DFT results

GaAlB3N5 [No. 160], -1.5% biaxial strain in the (11-20) plane
functional: LDA
calculated band gap: 2.30 eV

AgCuMn2As2 [No. 115], on the lattice of AgCuMn2P2
functional: GGA-PBEsol
magnetic moment: 0.00 μB per atom

CdSb4Te7 [No. 164]
functional: rVV10
remark: without LO-TO splitting
highest zone-center phonon: 155 cm⁻¹

TiSi2O6 [No. 5], +1.6% uniaxial strain along [010]
functional: rigid-ion Morse (force field)
energy relative to the unstrained cell: 0.642 meV/atom
uniaxial stress, positive in tension: 0.900 GPa